Calculated properties

MS1 predicts that Sc₂CSb [P6₃/mmc, hexagonal] has a formation energy from the elements of -0.8 eV atom⁻¹.

PET-MAD-S 1.6 (machine-learned potential) gives Ag2ScInBr6 [R3] a formation energy from the elements of -1.2 eV atom⁻¹.

MS2 predicts that CaNaBN₂ [I4̄m2, tetragonal] (remark: doubtful: it includes the strain energy of another functional's geometry) has a formation energy from the elements of -0.9 eV atom⁻¹.

PET-OMat-S (machine-learned potential) gives RuZr₂N₃ [P3̄m1, trigonal] a formation energy from the elements of -1.1 eV atom⁻¹.

PBEsol gives LiSb3O4F2 [Amm2] a formation energy from the elements of -1.7 eV atom⁻¹.

HSE06 gives Rh₃Y₂Ge [R3̄m, rhombohedral] (remark: doubtful: it includes the strain energy of another functional's geometry) a formation energy from the elements of -1.1 eV atom⁻¹.

MS1 gives Zn₃HfMg₂ [P4/mmm, tetragonal] a formation energy from the elements of -0.2 eV atom⁻¹.

rev-vdW-DF2 predicts that Ni₂PtSc₃ [P4/mmm, tetragonal] has a formation energy from the elements of -0.8 eV atom⁻¹.

LDA gives Al₃PdLa₃Si₂ [P6̄2m, hexagonal] a formation energy from the elements of -0.7 eV atom⁻¹.

revTPSS predicts that In4GaSb5 [R3m] (remark: doubtful: it includes the strain energy of another functional's geometry) has a formation energy from the elements of 0.0 eV atom⁻¹.

Experiment gives HfSi (Pnma) a formation enthalpy of -34 kcal/mol (298 K, listed as formation energy). r2SCAN+SOC gives HfSi [Cmcm, orthorhombic] a formation energy from the elements of -0.9 eV atom⁻¹.

SevenNet-0 (machine-learned potential) gives Cu₂Au₃ [Immm, orthorhombic] (remark: doubtful: it relaxed to a cell whose proportions differ from the given one's by over 8%) a formation energy from the elements of 0.0 eV atom⁻¹.

PET-MAD-S 1.6 (machine-learned potential) predicts that HgPdTl₂Cl₆ [C2/m, monoclinic] has a formation energy from the elements of -0.9 eV atom⁻¹.

PBEsol gives α-AgGaO2 [R-3m] a formation energy from the elements of -1.3 eV atom⁻¹.

HSE06 gives LiK₂P [R3m, rhombohedral] (remark: doubtful: it relaxed to a cell whose proportions differ from the given one's by over 8%) a formation energy from the elements of -0.3 eV atom⁻¹.

TPSS predicts that ZnAuZr₂ [P4/mmm, tetragonal] has a formation energy from the elements of -0.4 eV atom⁻¹.

vdW-DF-cx gives InHf₃N [Pm3̄m, cubic] a formation energy from the elements of -0.9 eV atom⁻¹.

rVV10 predicts that Ir7Sn [Fm-3m] has a formation energy from the elements of 0.0 eV atom⁻¹.

r2SCAN+D3(BJ) gives Nb₂SrBa₃O₉ [P3̄m1, trigonal] a formation energy from the elements of -3.2 eV atom⁻¹.

SevenNet-l3i5 (machine-learned potential) gives PdAuCuZn [Pmmm] a formation energy from the elements of -0.3 eV atom⁻¹.

vdW-DF-cx predicts that Mg₂Cd₂STe₂Se [Amm2, orthorhombic] has a formation energy from the elements of -0.8 eV atom⁻¹.

optB88-vdW gives Cd₆Te₅Se [P31m, trigonal] (remark: doubtful: it includes the strain energy of another functional's geometry) a formation energy from the elements of -0.4 eV atom⁻¹.

OFR2 predicts that Y3FeSb [Pm-3m] has a formation energy from the elements of -0.2 eV atom⁻¹.

PBEsol gives Al₃Cr₈C [P422, tetragonal] a formation energy from the elements of 0.3 eV atom⁻¹.